Simulation summary

Calculations on Ag2 C3 Cu1 N3 Se3 (Cm, #8) with r²SCAN yield a mean nearest-neighbor distance d_NN(Se) of 1.817 Å.
With rVV10, we obtain for As1 F1 S1 Se4 (P1, #1) a mean nearest-neighbor distance d_NN(Se) of 2.337 Å.
Calculations on Ga2 Se5 (C2/m, #12) with r2SCAN+D3(BJ) yield a mean nearest-neighbor distance d_NN(Se) of 2.450 Å.
Calculations on La2H2Te2SeS (Pm) with GGA-PBEsol yield a mean nearest-neighbor distance d_NN(Se) of 1.493 Å and a mean nearest-neighbor distance d_NN(S) of 2.860 Å.
Calculations on InAl2Se3 (C2/m) with r2SCAN+D3(BJ) yield a mean nearest-neighbor distance d_NN(Se) of 2.429 Å.
Calculations on Be1 Hg2 Se2 Te1 (Cmc21, #36) with HSE yield a mean nearest-neighbor distance d_NN(Se) of 2.214 Å.
Calculations on Ga2 S3 Se2 (C2/m, #12) with r2SCAN+D3(BJ) yield a mean nearest-neighbor distance d_NN(Se) of 2.330 Å and a mean nearest-neighbor distance d_NN(S) of 2.399 Å.